r²SCAN run on AgTaO₃ (R3̄, rhombohedral) finished: energy of formation = -2.2 eV per atom
r2SCAN+SOC run on Ta6CN5 (Amm2) finished: energy of formation = -1.2 eV per atom
r²SCAN run on InAl₂P₂Sb (Imm2, orthorhombic) finished: energy of formation = -0.4 eV per atom
r²SCAN run on Hg₅S₂Te₃ (R3m, rhombohedral) finished: energy of formation = -0.2 eV per atom
LDA run on Pt4Te3SSe4 (Cm) (remark: doubtful: it includes the strain energy of another functional's geometry) finished: energy of formation = -0.3 eV per atom
HSE run on BaAuO₂ (C2/m, monoclinic) finished: energy of formation = -1.5 eV per atom
SevenNet-0 (machine-learned potential) run on Ga2BiSbO8 (Cmmm) finished: energy of formation = -1.4 eV per atom
LDA run on In₂TeS (R3m, rhombohedral) finished: energy of formation = -0.4 eV per atom
PET-OMAD-S (machine-learned potential) run on Ti₄CN₃ (R3̄m, rhombohedral) finished: energy of formation = -1.7 eV per atom
GGA-PBEsol run on CaAl2P2 (R-3m) finished: energy of formation = -0.7 eV per atom
HSE run on Rb5AgO2Te (P4/mmm) finished: energy of formation = -1.0 eV per atom
GGA-PBEsol run on InAl3AsBi3 (Amm2) finished: energy of formation = 0.0 eV per atom
GGA-PBEsol run on SnSi₂Ge (Cm, monoclinic) finished: energy of formation = 0.1 eV per atom
GGA-PBEsol run on Cu2AsTe (P-6m2) finished: energy of formation = 0.0 eV per atom
vdW-DF3-opt1 run on Sr₂PtH₄ (I4/mmm, tetragonal) finished: energy of formation = -0.7 eV per atom
WC run on MgZn₃S₄ (P4̄m2, tetragonal) (remark: doubtful: it includes the strain energy of another functional's geometry) finished: energy of formation = -1.0 eV per atom